Simulation summary

BEEF-vdW run on Bi2Pd6Sn in Cm, monoclinic, germanium incorporated on the tin sublattice, 1/4 substitution finished: density of states within about 0.4 eV of the Fermi energy = 0.388 states/eV per atom
HSE12 run on FePTa4 in P4/mcc, tetragonal finished: density of states within about 0.4 eV of the Fermi energy = 0.468 states/eV per atom
r2SCAN run on MgScAu2Si2 in Amm2, Ge substituting for Si, 1 in 8 finished: density of states within about 0.4 eV of the Fermi energy = 0.297 states/eV per atom
HSE06 run on Hf2Si in I4/mcm, tetragonal, tantalum incorporated on the hafnium sublattice, 1/16 substitution finished: density of states within about 0.4 eV of the Fermi energy = 0.292 states/eV per atom
r2SCAN+SOC run on Nb2PtRh5 in P4/mmm, tetragonal, distant pair (remark: doubtful: the average over energy may be far from the value at the Fermi level itself, and can even change the other way) finished: density of states within about 0.4 eV of the Fermi energy = 0.572 states/eV per atom
HSE06 run on Cr3Si-type PtTi3, cadmium incorporated on the titanium sublattice, x_Cd = 16.7% finished: density of states within about 0.4 eV of the Fermi energy = 0.732 states/eV per atom
PBEsol run on TiAl3-type Pt3V, iridium incorporated on the vanadium sublattice, x_Ir = 12.5% finished: density of states within about 0.4 eV of the Fermi energy = 0.924 states/eV per atom, near-EF spin polarization = 14.90 %, net spin magnetization integrated over the cell = 3.288 μB, maximum atom-resolved spin moment = 0.856 μB
GAM run on Fe3MnSe4 in P-42m, tetragonal, tellurium incorporated on the selenium sublattice, 1/16 substitution finished: density of states within about 0.4 eV of the Fermi energy = 0.827 states/eV per atom, near-EF spin polarization = 25.20 %, net spin magnetization integrated over the cell = 0.676 μB, maximum atom-resolved spin moment = 3.188 μB
HSE06 run on Ti2CoCu3Al2 in Pm finished: density of states within about 0.4 eV of the Fermi energy = 0.426 states/eV per atom, modulus of rigidity (Hill average) = 54.52 GPa, Hill-averaged Young's modulus = 144.4 GPa, νH = 0.324
BEEF-vdW run on Ni4P2Zr in P4_2/mnm, tetragonal, neutral nickel-on-phosphorus antisite, 28-atom supercell finished: density of states within about 0.4 eV of the Fermi energy = 0.796 states/eV per atom
PBEsol run on NbS in P3m1, Cu substituting for Nb, 1 in 18 finished: density of states within about 0.4 eV of the Fermi energy = 0.545 states/eV per atom
HSE06 run on Ir4Ni in C2/m, monoclinic finished: density of states within about 0.4 eV of the Fermi energy = 0.871 states/eV per atom